| Formula | System | Functional | Remark | Apparent activation energy relative to the separated reactants [eV] | ΔE‡ (from the adsorbed state) [eV] | ΔE_TS, inhibited minus uninhibited surface, each at its best site [eV] | Reaction energy from the separated reactants to the adsorbed products [eV] | Reaction energy from the separated reactants to the separated products [eV] |
|---|---|---|---|---|---|---|---|---|
| hydroxylated monoclinic HfO2(-111), with 2.3 terminal OH and 2.3 bridging OH per nm² | reaction Ru(tmm)(CO)3 → Ru(tmm)(CO)2* + CO (Ru(tmm)(CO)3 = tricarbonyl(trimethylenemethane)ruthenium) at a full inhibitor layer of (dimethylamino)trimethylsilane (bound by SiMe3(NMe2) + H* → SiC3H9* + C2H7N; 3.1 per nm²), less one molecule per cell,, 1.31 nm² cell | optB88-vdW//r2SCAN+rVV10 | not checked against measurements; the reference layer relaxed to a lower form | 1.70 | 2.37 | 1.20 | 1.58 | 1.59 |